Calculated properties

half-Heusler lithium zinc phosphide / NEVPT2 / energy of Co²⁺'s ⁴T1(F) band 0.831 eV / energy of Co²⁺'s ⁴T1(P) band 2.30 eV
wurtzite-derived orthorhombic zinc tin nitride (Pna2$_{1}$, No. 33) / NEVPT2 / energy of Co²⁺'s ⁴T1(F) band 0.895 eV / energy of Co²⁺'s ⁴T1(P) band 2.40 eV